{"compound": "α-quartz SiO2(0001) (9.7 geminal silanols nm⁻²)", "system": "band of the Si-O stretch of OH bonded to Si (mixed with the antisymmetric Si-O stretch of OH bonded to Si; the higher in wavenumber of 2 such; 3 modes per cell) at the reacting site after the step O-H* + HfCl4 → O-HfCl3* + HCl, 1.4 nm² cell", "method": "PBEsol", "remark": "not checked against measurements; the product may have lower forms", "IIR per cell (E ⊥ surface) [km/mol]": 46}